DFT results

We ran mTASK on ClEu$_2$H$_3$ in P$\bar{3}$m1, No. 164 and found that its computed energy gap is 0.59 eV.
We ran PBEsol on C$_2$Si$_5$Sn$_3$ in Cm, No. 8 and found that its computed energy gap is 0.00 eV.